{"compound": "gas-phase dissociative ionization e⁻ + SeMeBr → SeBr + CH3⁺ + 2 e⁻", "method": "ωB97M-V//ωB97X-D3(BJ)", "remark": "not checked against measurements", "thermochemical onset at 0 K [eV]": 12.28}
{"compound": "dissociative ionization channel e⁻ + Ag(O₂CH) → O₂CH⁺ + Ag + 2e⁻ (gas phase, rearranged cation)", "method": "r²SCAN-D4//ωB97X-D3(BJ)", "remark": "not checked against measurements", "thermochemical onset at 0 K [eV]": 10.66}
{"compound": "electron-induced ion-pair dissociation of gaseous Ir(CO)₃(NO) into CO⁺ and Ir(CO)₂(NO)⁻", "method": "ωB97M-V//ωB97X-D3(BJ)", "remark": "not checked against measurements", "thermochemical onset at 0 K [eV]": 13.32}
{"compound": "SiCl₃SiClSiCl₃⁺ (rearranged) + Cl + 2e⁻ channel in the electron ionization of gas-phase Si₃Cl₈", "system": "parent molecule: octachlorotrisilane", "method": "ωB97M-V//ωB97X-D3(BJ)", "remark": "not checked against measurements", "thermochemical onset at 0 K [eV]": 11.93}
{"compound": "gas-phase dissociative ionization e⁻ + SnCl2(OMe2) → SnCl2 + Me2O⁺ + 2 e⁻", "method": "B2GP-PLYP-D3(BJ)//ωB97X-D3(BJ)", "remark": "not checked against measurements", "thermochemical onset at 0 K [eV]": 10.60}
{"compound": "the gas-phase dissociative electron attachment e⁻ + Ge(vinyl)4 → Ge(vinyl)3⁻ + C2H3", "method": "ωB97M-V//ωB97X-D3(BJ)", "remark": "not checked against measurements", "thermochemical onset at 0 K [eV]": 2.00}
{"compound": "gas-phase dissociative electron attachment e⁻ + SiI(OMe) → Si(OMe)⁻ + I", "method": "PBE0-D3(BJ)//ωB97X-D3(BJ)", "remark": "not checked against measurements", "thermochemical onset at 0 K [eV]": 2.62}
{"compound": "gas-phase DEA channel WO(NH₂)₂ + e⁻ → WO(NH₂)⁻ + NH₂", "method": "CCSD(T)//ωB97X-D3(BJ)", "remark": "not checked against measurements; some of this molecule's thresholds have a large triples correction; a ground state's spin is unsure", "thermochemical onset at 0 K [eV]": 3.31}
{"compound": "electron-induced dipolar dissociation of gaseous InH₂I into I⁻ and InH₂⁺", "method": "CCSD(T)//ωB97X-D3(BJ)", "remark": "not checked against measurements", "thermochemical onset at 0 K [eV]": 6.77}
{"compound": "gas-phase ion-pair formation e⁻ + NiH(acac) → Ni(acac)⁺ + H⁻ + e⁻", "system": "acac: acetylacetonato", "method": "r²SCAN-D4//ωB97X-D3(BJ)", "remark": "not checked against measurements", "thermochemical onset at 0 K [eV]": 8.95}
{"compound": "gas-phase DEA reaction GeClBr₃ + e⁻ → GeBr₃⁻ + Cl", "method": "CCSD(T)//ωB97X-D3(BJ)", "remark": "not checked against measurements", "thermochemical onset at 0 K [eV]": -0.17}
{"compound": "gas-phase EI fragmentation pathway PS₂ + e⁻ → PS + S⁺ + 2e⁻", "method": "PBE0-D3(BJ)//ωB97X-D3(BJ)", "remark": "not checked against measurements", "thermochemical onset at 0 K [eV]": 13.75}
{"compound": "the gas-phase ion-pair formation e⁻ + SiEtF → SiEt⁺ + F⁻ + e⁻", "method": "CCSD(T)//ωB97X-D3(BJ)", "remark": "not checked against measurements", "thermochemical onset at 0 K [eV]": 9.78}
{"compound": "reaction CoS₂(g) + e⁻ → CoS⁺(g) + S(g) + 2e⁻", "method": "CCSD(T)//ωB97X-D3(BJ)", "remark": "not checked against measurements; a ground state's spin is unsure", "thermochemical onset at 0 K [eV]": 10.84}
{"compound": "reaction GeH₃Cl(g) + e⁻ → GeH₂Cl⁺(g) + H(g) + 2e⁻", "method": "B2GP-PLYP-D3(BJ)//ωB97X-D3(BJ)", "remark": "not checked against measurements", "thermochemical onset at 0 K [eV]": 11.39}
{"compound": "the gas-phase dissociative electron attachment e⁻ + ZnCl(NC4H8) → Zn(NC4H8)⁻ + Cl", "system": "ligand: pyrrolidino", "method": "PBE0-D3(BJ)//ωB97X-D3(BJ)", "remark": "not checked against measurements", "thermochemical onset at 0 K [eV]": 3.18}